DFT results

Q: What does revPBE give for PtVSi (space group No. 216)?
A: The magnetic moment is 0.3 μB per atom.

Q: What does PBE give for hexagonal VSi2(0001) (d_slab = 6.4 Å)?
A: The magnetic moment is 0.3 μB per atom.

Task: estimate the PBEsol result for the (001) surface of MnGe (space group P213) (7.0 Å film).
Answer: magnetic moment 1.0 μB per atom

Q: What does LDA give for Mn2LaSi2(101) (space group No. 139) (d_slab = 11.1 Å)?
A: The magnetic moment is 0.9 μB per atom.

Task: estimate the PBEsol result for FeCo(100) (space group No. 65) (d_slab = 5.6 Å).
Answer: magnetic moment 2.3 μB per atom

Q: What does PBEsol give for Ni3Pd3CoV (space group No. 115)?
A: The magnetic moment is 0.4 μB per atom.

Q: What does LDA (VWN)+U give for a sheet of rhombohedral CrCl3 (space group R-3) (2 layers)?
A: The magnetic moment is 0.8 μB per atom.

Task: estimate the PBEsol result for PdPtFe2 (space group No. 47).
Answer: magnetic moment 1.6 μB per atom

Q: What does PBEsol give for MnYSi(100) (space group No. 129) (d_slab = 9.7 Å)?
A: The magnetic moment is 0.6 μB per atom.

Q: What does PBE give for CrLi2O3(001) (space group No. 15) (d_slab = 7.0 Å)?
A: The magnetic moment is 0.3 μB per atom.

Task: estimate the optB88-vdW result for CoCd3Se3S (space group No. 38).
Answer: magnetic moment 0.4 μB per atom

Task: estimate the PBE result for L12 GaFe3(111) (d_slab = 4.2 Å).
Answer: magnetic moment 1.9 μB per atom

Task: estimate the LDA result for FeMnCaAs2(100) (space group No. 119) (d_slab = 3.8 Å).
Answer: magnetic moment 1.0 μB per atom

Task: estimate the PBEsol result for Bh-ordered PtCo(11-20) (d_slab = 5.4 Å).
Answer: magnetic moment 1.2 μB per atom

Task: estimate the PBE result for MnNaF4(001) (space group No. 14) (d_slab = 5.6 Å).
Answer: magnetic moment 0.7 μB per atom

Q: What does LDA give for Mn2CsP2(101) (space group No. 139) (d_slab = 11.1 Å)?
A: The magnetic moment is 0.9 μB per atom.

Task: estimate the LDA result for CoI2 (space group No. 164).
Answer: magnetic moment 0.3 μB per atom

Task: estimate the r2SCAN result for Fe2Sr3O5(010) (space group No. 71) (d_slab = 3.8 Å).
Answer: magnetic moment 0.8 μB per atom

Q: What does PBEsol give for Ni3Pd2 (space group No. 12)?
A: The magnetic moment is 0.5 μB per atom.

Q: What does PBEsol give for the (100) surface of CaCoNiP2 (space group I-4m2) (7.7 Å film)?
A: The magnetic moment is 0.0 μB per atom.

Q: What does BLYP give for the (100) surface of MnFe6 (space group C2/m) (4.4 Å film)?
A: The magnetic moment is 2.4 μB per atom.

Task: estimate the PW91 result for a slab model of the (100) surface of VO2 (t ≈ 11 Å, outermost O atoms replaced with S).
Answer: magnetic moment 0.3 μB per atom

Task: estimate the PBE result for IrCo2Ni (space group P21/m).
Answer: magnetic moment 1.1 μB per atom

Q: What does HSE06 give for FeMn3Li4As4O16 (space group No. 6) (remark: not the ground state)?
A: The magnetic moment is 0.7 μB per atom.